{"formula": "Y3ScPt12", "sg": "P4/mmm", "case": "Ca substituting for Y (site 2 of 2), 1 in 6", "xc": "vdW-DF2", "N(E) within ~0.4 eV of E_F [states/eV per atom]": 0.682}
{"formula": "Sr2Ag4GaSn3", "sg": "C222", "case": "antimony-for-tin substitution (Sb_Sn) (4-fold site), 1-in-9 replacement", "xc": "GGA-PBEsol", "N(E) within ~0.4 eV of E_F [states/eV per atom]": 0.442}
{"formula": "CaLaGaSi", "sg": "Amm2", "case": "germanium-for-silicon substitution (Ge_Si), 1-in-7 replacement", "xc": "DFT-LDA", "N(E) within ~0.4 eV of E_F [states/eV per atom]": 0.548}
{"formula": "MgNiAu6", "sg": "P4/mmm", "case": "neutral gold-on-nickel antisite defect (Au_Ni), 32-site supercell", "xc": "GGA-PBEsol", "N(E) within ~0.4 eV of E_F [states/eV per atom]": 0.426}
{"formula": "Mg3Y3Ir2Zn", "sg": "P31m", "xc": "r2SCAN+SOC", "N(E) within ~0.4 eV of E_F [states/eV per atom]": 0.608}
{"formula": "Ca2Pd6As3", "sg": "P31m", "xc": "r²SCAN", "N(E) within ~0.4 eV of E_F [states/eV per atom]": 0.315}
{"formula": "Ti3Fe2Al", "sg": "P4/mmm", "xc": "mBEEF", "remark": "doubtful: a missing or small moment may come from starting with too little spin, or none", "N(E) within ~0.4 eV of E_F [states/eV per atom]": 0.667}
{"formula": "Sc6Al2CO", "sg": "Fm-3m", "xc": "r²SCAN", "N(E) within ~0.4 eV of E_F [states/eV per atom]": 0.446}
{"formula": "LuFe4B", "sg": "P6/mmm", "case": "neutral vacant lutetium site (Va_Lu) (20-fold site), 36-site supercell", "xc": "v2-sregTM", "N(E) within ~0.4 eV of E_F [states/eV per atom]": 0.708, "spin polarisation of the electronic states near the Fermi level [%]": -30.38, "total magnetization of the cell [μB]": 48.02, "highest spin magnetic moment among all atomic sites [μB]": 2.582}
{"formula": "V6RhGa", "sg": "Pm-3", "case": "iron-for-rhodium substitution (Fe_Rh), 1-in-4 replacement", "xc": "GGA-PBEsol", "N(E) within ~0.4 eV of E_F [states/eV per atom]": 1.061}
{"formula": "TiSbTe", "sg": "C2/m", "xc": "r²SCAN", "remark": "doubtful: the average over energy may be far from the value at the Fermi level itself, and can even change the other way", "N(E) within ~0.4 eV of E_F [states/eV per atom]": 0.252}
{"formula": "Hf4PtSe6Te4", "sg": "P3m1", "case": "neutral vacant hafnium site (Va_Hf) (site 4 of 4), 45-site supercell", "xc": "r2SCAN+SOC", "N(E) within ~0.4 eV of E_F [states/eV per atom]": 0.162}
{"formula": "vanadium(II) sulfide (VS)", "sg": "P-6m2", "case": "neutral boron in an interstitial position (B_i), 36-site supercell", "xc": "GGA-PBEsol", "N(E) within ~0.4 eV of E_F [states/eV per atom]": 0.687}
{"formula": "SrAuSi", "sg": "P63/mmc", "xc": "r2SCAN+SOC", "remark": "doubtful", "N(E) within ~0.4 eV of E_F [states/eV per atom]": 0.589}
{"formula": "Ga6Al2N7P", "sg": "P3m1", "case": "neutral vacant gallium site (Va_Ga) (site 4 of 6), 48-site supercell", "xc": "r²SCAN", "N(E) within ~0.4 eV of E_F [states/eV per atom]": 0.137}
{"formula": "CoCu5Al4", "sg": "C2/m", "case": "neutral vacant copper site (Va_Cu) (next to 6 Al and 4 Cu), 30-site supercell", "xc": "r²SCAN", "N(E) within ~0.4 eV of E_F [states/eV per atom]": 0.372, "spin polarisation of the electronic states near the Fermi level [%]": -24.28, "total magnetization of the cell [μB]": 4.888, "highest spin magnetic moment among all atomic sites [μB]": 1.694}
{"formula": "RuCo5", "sg": "P-3m1", "xc": "LDA (VWN)", "N(E) within ~0.4 eV of E_F [states/eV per atom]": 1.110, "spin polarisation of the electronic states near the Fermi level [%]": -31.31, "highest spin magnetic moment among all atomic sites [μB]": 1.650}
{"formula": "Ca2La4As3N2", "sg": "I4/mmm", "xc": "HSE", "N(E) within ~0.4 eV of E_F [states/eV per atom]": 0.195}
{"formula": "Sc4TiIr5", "sg": "P4/mmm", "case": "V substituting for Ti, 1 in 4", "xc": "r²SCAN", "N(E) within ~0.4 eV of E_F [states/eV per atom]": 0.407, "spin polarisation of the electronic states near the Fermi level [%]": 10.62, "total magnetization of the cell [μB]": 2.432, "highest spin magnetic moment among all atomic sites [μB]": 1.778}
{"formula": "TiIrCuAl", "sg": "F-43m", "case": "nickel-for-iridium substitution (Ni_Ir), 1-in-8 replacement", "xc": "vdW-DF3-opt1", "N(E) within ~0.4 eV of E_F [states/eV per atom]": 0.622}
{"formula": "Mn7FeB8", "sg": "Cm", "xc": "GGA-PBEsol", "N(E) within ~0.4 eV of E_F [states/eV per atom]": 0.569, "spin polarisation of the electronic states near the Fermi level [%]": 8.21, "highest spin magnetic moment among all atomic sites [μB]": 1.876, "energy of mixing ΔE_mix (reference states: MnB and FeB, both in space group Pnma) [meV/atom]": -3.037}
{"formula": "Ti13Co2", "sg": "P-1", "case": "neutral vacant titanium site (Va_Ti) (site 2 of 7), 30-site supercell", "xc": "r2SCAN+rVV10", "N(E) within ~0.4 eV of E_F [states/eV per atom]": 1.232}
{"formula": "ScNi4Zn", "sg": "F-43m", "xc": "GGA-PBEsol", "N(E) within ~0.4 eV of E_F [states/eV per atom]": 0.762}
{"formula": "NbPt12Zn3", "sg": "P4/mmm", "case": "silver-for-platinum substitution (Ag_Pt) (site 1 of 5), 1-in-24 replacement", "xc": "r²SCAN", "N(E) within ~0.4 eV of E_F [states/eV per atom]": 0.610}